{"formula": "Au4Cu2ZrPbTe8", "sg": "Amm2, orthorhombic", "xc": "GAM", "remark": "doubtful: it includes the strain energy of another functional's geometry", "ΔE_mix vs. I-42m Au2CuPbTe4 and I-42m Au2CuZrTe4 [meV/atom]": 2.677}